Simulation summary

1. La₂MnSb₄ (space group P4̄m2, #115), Mössbauer hyperfine parameters of 121Sb: r2SCAN+rVV10 mean IS (vs. InSb) 0.01 mm/s